Simulation summary

Within r2SCAN, Yb$_2$Te$_4$SO$_{14}$ [P-1] is found to have a hole eff. mass (22° from [1−11]) of 5.8 m_e, a hole eff. mass (13° from [110]) of 10 m_e and a hole effective mass m$_h$* at 22° from the (001) normal of 18 m_e.
Within r²SCAN+rVV10, Cs2RuBr2F4 [Fmmm] is found to have a hole effective mass along the a axis of 2.3 m_e and a hole effective mass along c of 3.5 m_e.
Within r2SCAN, K4NpO2(SO4)2Cl [P2/c] is found to have a hole effective mass along [010] of 32 m_e.
Within r²SCAN+rVV10, BiSiTe$_3$ [P-31m] is found to have a hole eff. mass (ab plane) of 0.91 m_e and a hole effective mass along c of 0.39 m_e.
Nb$_3$SI$_4$Br$_3$ [P3m1] was studied in r²SCAN+rVV10, where its hole eff. mass (ab plane) equals 5.9 m_e and its hole effective mass along c equals 9.3 m_e.
Within r2SCAN, K$_2$Np$_3$O$_8$(SeO$_3$)$_2$ [P-1] is found to have an effective hole mass m$_h$ parallel to [1−1−1] of 36 m_e.
Cr$_4$OF$_{11}$ [P1] was studied in r²SCAN+U, where its m$_h$ at 17° to [100] equals 26 m_e and its effective hole mass at 2 degrees from the direction perpendicular to the a–c plane equals 35 m_e.
Within r²SCAN+rVV10, C$_{15}$H$_{13}$MnN$_2$O$_4$ [P-1] is found to have a m$_h$ at 14° to [100] of 8.2 m_e and a hole effective mass m$_h$* at 20° from the (001) normal of 20 m_e.
La$_2$CrSbO$_7$ [Imma] was studied in r²SCAN+U, where its hole effective mass along the a axis equals 1.4 m_e, its hole effective mass along c equals 2.0 m_e and its hole effective mass along [010] equals 3.6 m_e.
Within r2SCAN, SmP5O14 [P21/c] is found to have a hole effective mass m$_h$* at 5° from [001] of 20 m_e and a hole effective mass along [010] of 21 m_e.
Cd2GaSbO6 [R3] was studied in r2SCAN, where its hole eff. mass (ab plane) equals 2.0 m_e and its hole effective mass along c equals 2.8 m_e.
C13H12Cl2O5 [P21] was studied in r²SCAN+rVV10, where its hole effective mass along [010] equals 6.5 m_e.